{"compound": "orthorhombic AgCu₂MnSe₄", "space_group": "Ama2", "method": "hybrid DFT (HSE06)", "theoretical bandgap energy [eV]": 0.00}
{"compound": "hexagonal RbKHgSb", "space_group": "P-6m2", "method": "MS-B86bl", "mean density of states in a window of roughly ±0.2 eV centred on EF [states/eV per atom]": 0.491}
{"compound": "NiAs-type titanium monotelluride", "system": "at a pressure of 1.5 GPa", "method": "hybrid DFT (HSE06)", "mean density of states in a window of roughly ±0.2 eV centred on EF [states/eV per atom]": 0.409, "Fermi-surface average of vF [10⁵ m/s]": 2.777}
{"compound": "rhombohedral B₅P₂As₂Sb", "space_group": "R3m", "method": "DFT-PBEsol", "enthalpy of formation [eV/atom]": -0.02}
{"compound": "orthorhombic TaRu₄Al₃", "space_group": "Cmmm", "method": "DFT (r2SCAN)", "enthalpy of formation [eV/atom]": -0.79}
{"compound": "orthorhombic SiNiGe", "space_group": "Pnma", "method": "DFT-PBEsol", "mean density of states in a window of roughly ±0.4 eV centred on EF [states/eV per atom]": 0.336}
{"compound": "rhombohedral Cd₂BiSbO₆", "space_group": "R-3", "method": "WC", "hole eff. mass (directional harmonic avg.) [m0]": 1.335}
{"compound": "thortveitite-type manganese pyrophosphate", "method": "DFT (r2SCAN)", "largest local magnetic moment (spin contribution) [Bohr magnetons]": 4.587}
{"compound": "ScSb₃Se₄Te₂", "system": "isolated sheet, εyy = +3%, other strain components zero, y in-plane and ⊥ shortest lattice vector", "method": "DFT (r2SCAN)", "remark": "doubtful", "VBM depth below vacuum [eV]": 5.91}
{"compound": "monoclinic C₁₆H₆S₆", "space_group": "C2/c", "system": "at a pressure of 3 GPa", "method": "DFT (LDA)", "electron band mass [m0]": 2.03}
{"compound": "monoclinic MgCdZn₄Se₆", "space_group": "Cm", "system": "in the MgCdZn₄S₆ lattice", "method": "DFT (r2SCAN)", "electron band mass [m0]": 0.16}
{"compound": "monoclinic Ag₂As₂S₇", "space_group": "C2/m", "method": "PET-MAD-S 1.6 (machine-learned potential)", "enthalpy of formation [eV/atom]": 0.18}